Simulation summary

## elpasolite Rb2NaNiF6(110) slab, 5.9 Å slab
GGA-PBEsol results
VBM depth below vacuum: 5.6 eV

## Li2RaGeSe4(100) slab (#121), 7.0 Å slab
MS0 results
VBM depth below vacuum: 6.0 eV

## Cd2OSe (Cmc21), (110) surface, 3.6 Å film
HSE results
VBM depth below vacuum: 6.5 eV

## Hf2S3Se (#6), freestanding sheet, 4 layers thick
HISS+SOC results
remark: doubtful
VBM depth below vacuum: 6.9 eV

## Pb4CdS5(100) slab (#87), 9.2 Å slab
MS-PBEl results
VBM depth below vacuum: 4.4 eV

## magnesium indium selenide(101) slab (#121), 5.2 Å slab
r²SCAN results
VBM depth below vacuum: 6.5 eV

## ThIrBi (F-43m), (110) surface, 12.0 Å film
r2SCAN+SOC results
VBM depth below vacuum: 3.5 eV

## Hf2SnSe6, Pb dopant on a Sn site in a sheet, 1 out of 4
r²SCAN results
VBM depth below vacuum: 6.2 eV

## ScInN2(010) slab (#26), 18.3 Å slab
HSE results
VBM depth below vacuum: 5.7 eV

## Mg2HgZnS4 (P3m1), (11-20) surface, 6.0 Å film
HSEsol results
VBM depth below vacuum: 6.6 eV

## VNbO4(110) slab (#12), 7.3 Å slab
r2SCAN+D3(BJ)-ATM results
VBM depth below vacuum: 4.9 eV

## clinopyroxene NaFeGe2O6(001) slab, 10.5 Å slab
HSE results
remark: not the ground state
VBM depth below vacuum: 7.3 eV

## Ti2RuNiSb2(110) slab (#122), 8.5 Å slab
r2SCAN+rVV10 results
VBM depth below vacuum: 4.4 eV

## Mg2ZnN2(100) slab (#12), 9.3 Å slab
r2SCAN+D3(BJ)-ATM results
VBM depth below vacuum: 4.8 eV

## RbCuO2(100) slab (#15), 6.4 Å slab
GGA-PBEsol results
VBM depth below vacuum: 2.7 eV

## LiSb3O4Cl2(110) slab (#38), 7.5 Å slab
r²SCAN results
VBM depth below vacuum: 6.4 eV